{"formula": "tetragonal ZnPtSr", "sg": "P4/nmm", "case": "(100) slab, film thickness 8.7 Å", "xc": "PBEsol", "surface formation energy [J m⁻²]": 0.93}
{"formula": "SrCa3Cu4", "sg": "P3m1", "case": "(11-20) surface, 10.4 Å film", "xc": "HSE06", "remark": "doubtful", "density of states within about 0.2 eV of the Fermi energy [states/eV per atom]": 0.427}
{"formula": "Au3Ag4", "sg": "Immm", "case": "(010) surface, 10.2 Å film", "xc": "HSE12s", "remark": "doubtful: it includes the strain energy of another functional's geometry", "surface formation energy [J m⁻²]": 0.89}
{"formula": "hexagonal MoW2TaP4", "sg": "P-6m2", "case": "(11-20) slab, film thickness 6.5 Å", "xc": "HSE06", "calculated energy gap [eV]": 0.00}
{"formula": "GeSSe", "sg": "Pmm2", "case": "sheet, 1 layer", "xc": "r²SCAN+D3(BJ)", "formation energy from the elements [eV per atom]": -0.27}
{"formula": "orthorhombic Al2ZnNiIr2Zr3", "sg": "Amm2", "case": "(010) slab, film thickness 6.1 Å", "xc": "r²SCAN", "surface formation energy [J m⁻²]": 2.27}
{"formula": "tetragonal PdMn2Hf3", "sg": "P4/mmm", "case": "(110) slab, film thickness 4.5 Å", "xc": "HSE06", "work function [eV]": 4.07}
{"formula": "Ti6PdAu", "sg": "Pm-3", "case": "Pt substituting for Pd, 1 in 4", "xc": "PBEsol", "density of states within about 0.4 eV of the Fermi energy [states/eV per atom]": 1.185}
{"formula": "Cu7GaSi2", "sg": "I4/mmm", "case": "Pb substituting for Ga, 1 in 5", "xc": "vdW-DF2", "density of states within about 0.4 eV of the Fermi energy [states/eV per atom]": 0.302}
{"formula": "orthorhombic SnZrSSe3", "sg": "Pmn2_1", "case": "free-standing 2D crystal, N = 2 layers", "xc": "r²SCAN+D3(BJ)", "remark": "doubtful", "IP [eV]": 6.15}
{"formula": "BeCd4Te5", "sg": "Cm", "case": "Sb substituting for Te (next to 1 Be), 1 in 15", "xc": "r²SCAN", "a [Å]": 7.797, "lattice parameter b [Å]": 22.60, "unit-cell edge length c [Å]": 4.456, "average distance from the impurity site to its closest neighbour [Å]": 2.423, "per-atom volume change ΔV/V0 [%]": -0.319}
{"formula": "monoclinic In3Zn8Ca3", "sg": "C2/m", "case": "Ga incorporated on the In sublattice (8-fold site), 1 out of 6", "xc": "MVS", "density of states within about 0.4 eV of the Fermi energy [states/eV per atom]": 0.352}
{"formula": "rhombohedral zinc monoselenide", "sg": "R3m", "case": "(11-20) slab, film thickness 8.0 Å", "xc": "PBEsol", "IP [eV]": 5.79, "lab value": "ZnSe (F-43m): ionisation energy = 6.76 eV"}
{"formula": "orthorhombic CuPtLa2Mg4", "sg": "Amm2", "case": "neutral La antisite on the Mg site (next to 2 Cu, 5 La, 4 Mg and 1 Pt), cell size N_atoms = 32", "xc": "M11-L", "density of states within about 0.4 eV of the Fermi energy [states/eV per atom]": 0.590}
{"formula": "Ti3MoC4", "sg": "C2/m", "xc": "PET-OMat-S (machine-learned potential)", "mean atomic volume [Å³/atom]": 10.2}
{"formula": "monoclinic ScNa2SbSe4", "sg": "P2/m", "xc": "r²SCANh", "calculated maximum gap around the Fermi energy [eV]": 1.988, "calculated E_gap (HOMO-LUMO) [eV]": 1.988}
{"formula": "hexagonal Ag3Pd2Mg3", "sg": "P-62m", "xc": "r²SCAN", "density of states within about 0.2 eV of the Fermi energy [states/eV per atom]": 0.327}
{"formula": "cubic BiPtS", "sg": "P2_13", "case": "(001) slab, film thickness 6.3 Å", "xc": "MS-B86bl", "electron affinity [eV]": 4.14}
{"formula": "orthorhombic In4PdLa", "sg": "Cmcm", "xc": "PET-OMat-S (machine-learned potential)", "mean atomic volume [Å³/atom]": 24.7}
{"formula": "ilmenite-type nickel titanium trioxide", "case": "(11-20) slab, film thickness 7.5 Å", "xc": "HSE06", "remark": "not the ground state", "maximum local spin moment [μB]": 1.742}
{"formula": "Ti2Ge", "sg": "I4/mcm", "xc": "PBEsol", "mean atomic volume [Å³/atom]": 15.8}
{"formula": "orthorhombic ZnSn2O3", "sg": "Pmn2_1", "case": "free-standing 2D crystal, N = 2 layers", "xc": "HSE12", "electron affinity [eV]": 2.76}
{"formula": "MgZn5S2Se4", "sg": "Cm", "xc": "PBE0", "calculated maximum gap around the Fermi energy [eV]": 3.344, "calculated E_gap (HOMO-LUMO) [eV]": 3.344}
{"formula": "Fe4PdNi7", "sg": "P-1", "xc": "r²SCAN", "density of states within about 0.4 eV of the Fermi energy [states/eV per atom]": 0.781, "spin polarisation in the vicinity of the Fermi level [%]": -63.89, "maximum local spin moment [μB]": 3.100}
{"formula": "tetragonal Ti2Si3C5", "sg": "I-4m2", "case": "Ta incorporated on the Ti sublattice, 1 out of 10", "xc": "HSE06", "remark": "doubtful: the k-mesh, or the interpolation on it, may be too coarse", "calculated maximum gap around the Fermi energy [eV]": 0.912, "total spin moment ms of the cell [μB]": 0.000, "maximum local spin moment [μB]": 0.000}
{"formula": "Cs2RbOCl", "sg": "Cmcm", "xc": "TASK", "calculated maximum gap around the Fermi energy [eV]": 3.666, "calculated E_gap (HOMO-LUMO) [eV]": 3.666}
{"formula": "tetragonal AgNbHf", "sg": "P4/nmm", "case": "(001) slab, film thickness 9.6 Å", "xc": "HSEsol+SOC", "work function [eV]": 3.99}
{"formula": "Nb3Au2", "sg": "I4/mmm", "xc": "BEEF-vdW", "density of states within about 0.4 eV of the Fermi energy [states/eV per atom]": 0.656}
{"formula": "tetragonal NiPdCoFe", "sg": "P4mm", "case": "(110) slab, film thickness 5.4 Å", "xc": "PBEsol", "density of states within about 0.2 eV of the Fermi energy [states/eV per atom]": 1.168, "spin polarisation in the vicinity of the Fermi level [%]": -73.30, "maximum local spin moment [μB]": 3.075}
{"formula": "orthorhombic FeRuLa2Si4", "sg": "Amm2", "case": "(010) slab, film thickness 8.4 Å", "xc": "r²SCAN", "density of states within about 0.2 eV of the Fermi energy [states/eV per atom]": 0.461, "spin polarisation in the vicinity of the Fermi level [%]": 1.50, "maximum local spin moment [μB]": 2.478}
{"formula": "1T-VSe2", "sg": "P-3m1", "case": "Sn substituting for V, 1 in 9", "xc": "LDA", "remark": "not the ground state; doubtful: it includes the strain energy of another functional's geometry", "energy of substitution [eV]": 1.38}
{"formula": "Pt4NiCu11", "sg": "Fmmm", "case": "neutral Cu vacancy (site 4 of 5), 32-atom cell, from the pure elements", "xc": "r²SCAN", "defect formation energy [eV]": 1.35}